Calculated properties

Calculations on Tl2PaSb2S6 (space group C2/m) with r2SCAN+rVV10 yield an energy above the convex hull of 77 meV/atom, an E_coh per atom of 4.00 eV atom⁻¹, a ρ of 5.77 g/cc and an energy of formation including the spin-orbit interaction of -0.731 eV atom⁻¹.
With r2SCAN+rVV10, we obtain for monoclinic Cs4TeClF (space group P2_1/m, monoclinic) an energy above the convex hull of 90 meV/atom, an E_coh per atom of 3.10 eV atom⁻¹, a ρ of 4.22 g/cc and an energy of formation including the spin-orbit interaction of -1.986 eV atom⁻¹.